Computed values

Ti2Ag in I4/mmm, (101) surface, ending in Ag over Ti and, on the other side, ending in Ti over Ti by DFT (r2SCAN) => mean specific surface energy 2.09 J/m^2, average isotropic surface stress (positive = tensile) 1.9 N/m
Yb4As3 in I-43d, (100)-oriented surface, As termination above 2 Yb and, on the other side, 2 Yb termination above 2 As by r2SCAN+rVV10 => mean specific surface energy 1.28 J/m^2, average isotropic surface stress (positive = tensile) 0.4 N/m
InMg2CuS4 in I-42m, (001)-oriented surface, half a plane of CuIn termination above 2 S by DFT (r2SCAN) => mean specific surface energy 0.88 J/m^2, onset of empty surface states below the bulk CB edge 0.38 eV, average isotropic surface stress (positive = tensile) -0.1 N/m
Sc7AsS5 in Cmcm, (010) surface, ending in 2 Sc over 2 S and, on the other side, ending in 2 Sc over 2 Sc and As by DFT (r2SCAN) => mean specific surface energy 1.33 J/m^2, average isotropic surface stress (positive = tensile) 0.1 N/m